r2SCAN+rVV10 predicts that a surface Al atom (bonded to 3 N and F; 1.8 Å below the adsorbate-free surface's top heavy atom) beside intact adsorbed WF6 on F-covered AlN(0001) (3 F per 4 topmost Al) (at a coverage of 1.00/nm²) (remark: the slab has an unscreened polarization field; a bond of the surface opens) has a shortest bond length Al-N of 1.86 Å, a longest bond length Al-N of 1.91 Å and a bond length Al-F of 1.93 Å.